Calculations on Ca3Co(CN)3 in P63/m with r2SCAN yield an average partial charge on calcium by Bader partitioning of 1.53 e, an average partial charge on cobalt by Bader partitioning of 0.06 e, an average partial charge on carbon by Bader partitioning of 0.13 e and an average partial charge on nitrogen by Bader partitioning of -1.68 e.

Calculations on Zn3MnS4 in Pmn21 with r2SCAN yield an electric field gradient (EFG) V_zz at manganese nuclei of 5.42 ×10²¹ V/m², a Mn-site field-gradient asymmetry parameter of 0.02, a modulus of the manganese nuclear quadrupole coupling e²Qq/h of 43.3 MHz and a highest nuclear quadrupole resonance frequency of manganese of 13.0 MHz.

Calculations on C14H14IN3O3S in P-1 with r2SCAN+rVV10 yield a calculated minimum direct band gap of 2.79 eV and a calculated electronic band gap E_g with SOC included of 2.78 eV.

Calculations on Bi₂GeS₄ in R3̄m, No. 166 with r2SCAN+rVV10 yield a m_e* (∥ ab) of 0.18 m0 and an electron effective mass along the c axis of 9.3 m0.